First-principles data

Ir(C2H4)2(acac) adsorbed on Ir(111) precovered with 5.6 NH per nm² (1.61 nm² cell, acac: acetylacetonate) was studied in rev-vdW-DF2 (remark: the layer has a lower arrangement that the search missed; the search may have missed a lower arrangement of the layer), where its shortest bond from adsorbate Ir to surface Ir equals 2.78 Å, its shortest bond from adsorbate C to surface Ir equals 2.21 Å, its shortest bond from adsorbate O to surface Ir equals 2.06 Å, its longest Ir-C bond length within the adsorbate equals 2.16 Å, its longest C-C bond length within the adsorbate equals 1.52 Å and its longest Ir-O bond length within the adsorbate equals 2.23 Å.